## ordered Mg1.5Zn1.5InNS3 (space group Pca21, orthorhombic), carriers: electrons
DFT-HSE06 results
remark: or more
electron mass in HSE06, in the heaviest direction: 50 mₑ